Compound  Symmetry  Functional  Calculated G0W0+BSE optical gap [eV]  Lowest direct exciton energy (G0W0+BSE) [eV]  Calculated exciton binding energy included in the optical gap [eV]
hexagonal SiHCl3  P6_3, no. 173  G0W0 with the Bethe-Salpeter equation (from r2SCAN)  7.32  7.40  2.41
K2HfS3  Cmc21  G0W0 with the Bethe-Salpeter equation (from r2SCAN)  3.10  3.10  0.74
H2SiO2  P4332  G0W0 with the Bethe-Salpeter equation (from r2SCAN)  9.51  9.51  1.49
monoclinic KAl9O14  P2_1/c, no. 14  G0W0 with the Bethe-Salpeter equation (from r2SCAN)  6.81  6.83  0.72